Calculated properties

formula & space group & case & theory & remark & transition level above valence band (0/-1) [eV] & transition level below conduction band (0/-1) [eV] \\
\hline
ordered Mg0.75Cd0.25Te & P-43m & Li-for-Cd substitution, ordered phase of the alloy & r²SCAN+rVV10 with HSE06 band edges + a polaron self-interaction correction & spin-orbit coupling matters here, and is left out; the host's gap may be too narrow; this method missed its lab check & 0.58 & 2.17 \\